First-principles data

GGA-PBE run on SnGeBi4Te8, sheet finished: average nearest-neighbor distance = 3.049 Å, vertical height h between the lowest and highest atoms = 11.52 Å, unit-cell parameter a = 4.388 Å, lattice parameter b = 7.606 Å, average nearest-neighbor distance at the 6-coordinate Bi site = 3.181 Å
LAK run on tetragonal silver copper sulfide AgCuS (P4/nmm), at 12 GPa (remark: doubtful) finished: electronic density of states near the Fermi level (within about 0.2 eV) = 0.021 states/eV per atom
GGA-PBEsol run on Ga3AlSb4 (Pmm2), -0.75% uniaxial strain along [010] finished: mean atomic volume = 28.6 Å^3/atom
r²SCAN run on CsPt2S3 (R-3m) finished: mean atomic volume = 26.0 Å^3/atom
GLLB-SC run on trigonal GeSiO4 (P321), biaxial ε_∥ = -0.8%, (0001) plane finished: theoretical E_g (direct) = 7.081 eV
GGA-PBEsol run on hexagonal La2O3 (P-3m1), +6.75% shear strain between [1-100] and [11-20] finished: average nearest-neighbor distance = 2.399 Å, shortest O nearest-neighbour distance = 2.347 Å, distance from oxygen to the furthest atom in its first coordination sphere = 2.792 Å
GGA-PBE run on orthorhombic lithium rhodium nickel silicide Li2Rh2NiSi2 (Pbam) finished: unit-cell parameter a = 6.876 Å, lattice parameter b = 9.755 Å, lattice parameter c = 2.821 Å
PBE0+D3(BJ)-ATM run on In3Ga3Se2STe3, isolated sheet finished: theoretical E_g (direct) = 1.643 eV
PET-OMat-S (machine-learned potential) run on alpha-CsSb finished: formation energy = -0.46 eV per atom
PBE+U run on V2TlO5 (Pmn21) finished: mean atomic volume = 16.5 Å^3/atom
GGA-PBE run on Ga2TeS (R-3m) (remark: doubtful: it includes the strain energy of another functional's geometry) finished: formation energy = -0.26 eV per atom
PW91 run on rhombohedral gallium indium oxide GaInO3 (R3) finished: theoretical E_g (direct) = 1.838 eV; vs measured: GaInO3 (β-Ga2O3 type, C2/m): band gap = 3.3 eV (approximate)